Simulation summary

Zr5RhSb3 (P6_3/mcm) by r²SCAN -> average partial charge on zirconium by Bader partitioning 1.25 e, average partial charge on rhodium by Bader partitioning -1.54 e, average partial charge on antimony by Bader partitioning -1.56 e
MgZn2V3O8 (C2/m) by r2SCAN+U -> average partial charge on magnesium by Bader partitioning 1.75 e, average partial charge on zinc by Bader partitioning 1.35 e, average partial charge on vanadium by Bader partitioning 2.03 e, average partial charge on oxygen by Bader partitioning -1.32 e
Ce2TcNi3Si4 (P-4m2) by r²SCAN -> average partial charge on cerium by Bader partitioning 1.52 e, average partial charge on technetium by Bader partitioning -0.75 e, average partial charge on nickel by Bader partitioning -0.72 e, average partial charge on silicon by Bader partitioning -0.03 e
NiFeSnO4 (Imma) by r2SCAN+U -> average partial charge on nickel by Bader partitioning 1.31 e, average partial charge on iron by Bader partitioning 1.43 e, average partial charge on tin by Bader partitioning 2.52 e, average partial charge on oxygen by Bader partitioning -1.31 e
Mg2AgAu3 (C2/m) by r²SCAN -> average partial charge on magnesium by Bader partitioning 1.60 e, average partial charge on silver by Bader partitioning -0.64 e, average partial charge on gold by Bader partitioning -0.86 e
MoPt2-type VPt2 by r²SCAN -> average partial charge on vanadium by Bader partitioning 1.30 e, average partial charge on platinum by Bader partitioning -0.65 e
SrCa2MnCl8 (P2/m) by r2SCAN+U+rVV10 -> average partial charge on strontium by Bader partitioning 1.64 e, average partial charge on calcium by Bader partitioning 1.61 e, average partial charge on manganese by Bader partitioning 1.48 e, average partial charge on chlorine by Bader partitioning -0.79 e
ZrFeCoP2 (I-4m2) by r²SCAN -> average partial charge on zirconium by Bader partitioning 1.72 e, average partial charge on iron by Bader partitioning 0.09 e, average partial charge on cobalt by Bader partitioning -0.10 e, average partial charge on phosphorus by Bader partitioning -0.85 e
Pd2Au2In (C2/m) by r²SCAN -> average partial charge on palladium by Bader partitioning -0.16 e, average partial charge on gold by Bader partitioning -0.30 e, average partial charge on indium by Bader partitioning 0.92 e
Ba2PtAuAl4 (Amm2) by r²SCAN -> average partial charge on barium by Bader partitioning 1.19 e, average partial charge on platinum by Bader partitioning -3.78 e, average partial charge on gold by Bader partitioning -3.14 e, average partial charge on aluminum by Bader partitioning 1.13 e
Rb2TcCl5F (I4mm) by r2SCAN+rVV10 -> average partial charge on rubidium by Bader partitioning 0.88 e, average partial charge on technetium by Bader partitioning 1.84 e, average partial charge on chlorine by Bader partitioning -0.59 e, average partial charge on fluorine by Bader partitioning -0.68 e
SrCuIn4 (Cmcm) by r²SCAN -> average partial charge on strontium by Bader partitioning 1.33 e, average partial charge on copper by Bader partitioning -0.52 e, average partial charge on indium by Bader partitioning -0.20 e
AcMg2Ag (Cmcm) by r²SCAN -> average partial charge on actinium by Bader partitioning 1.19 e, average partial charge on magnesium by Bader partitioning 0.82 e, average partial charge on silver by Bader partitioning -2.83 e
Na2HgMnBr6 (R3) by r2SCAN+U+rVV10 -> average partial charge on sodium by Bader partitioning 0.87 e, average partial charge on mercury by Bader partitioning 0.79 e, average partial charge on manganese by Bader partitioning 1.36 e, average partial charge on bromine by Bader partitioning -0.65 e
Ta3GaN (Cmcm) by r²SCAN -> average partial charge on tantalum by Bader partitioning 1.00 e, average partial charge on gallium by Bader partitioning -1.14 e, average partial charge on nitrogen by Bader partitioning -1.86 e
CrB-type HfAl by r²SCAN -> average partial charge on hafnium by Bader partitioning 0.90 e, average partial charge on aluminum by Bader partitioning -0.90 e